LDA predicts that VSnPtSe6 (P3m1) (remark: doubtful: it includes the strain energy of another functional's geometry) has an E_f of -0.4 eV atom⁻¹.